When Brᵢ diffusion in Al (aluminum) (No. 225) is calculated with PBEsol on rescaled r²SCAN geometries (remark: not checked against measurements; the small cell strains the interstitial, raising its energy; the small cell strains the saddle, raising its energy; the barrier differs much at the rougher settings that chose the path), the classical energy barrier to three-dimensional migration (no ZPE) is 0.32 eV and the 3D diffusion barrier with r2SCAN zero-point correction is 0.30 eV.
We ran r²SCAN+rVV10 on rescaled r²SCAN geometries on Oᵢ diffusion in Ta₅N₆ (No. 193) (remark: not checked against measurements; the real crystal is probably full of vacancies, unlike this ideal one; a lower path may have been missed) and found that its classical energy barrier to three-dimensional migration (no ZPE) is 2.49 eV and its 3D diffusion barrier with r2SCAN zero-point correction is 2.47 eV.
We ran r²SCAN+rVV10 on rescaled r²SCAN geometries on Cᵢ diffusion in TiRu (No. 221) (remark: not checked against measurements) and found that its classical energy barrier to three-dimensional migration (no ZPE) is 1.82 eV and its 3D diffusion barrier with r2SCAN zero-point correction is 1.78 eV.
We ran r2SCAN on Clᵢ diffusion in Ti₂N (dititanium nitride) (No. 136) (at rest Cl takes a site of N and pushes that atom out) (remark: not checked against measurements; the lowest interstitial has a host atom off its site, which may take a high barrier to reach; in the undisturbed crystal it would dissolve less, bind to vacancies more strongly and perhaps move faster; reaching this path from the most stable site may cost more) and found that its classical energy barrier to three-dimensional migration (no ZPE) is 2.74 eV and its zero-point-corrected energy barrier to three-dimensional migration is 2.74 eV.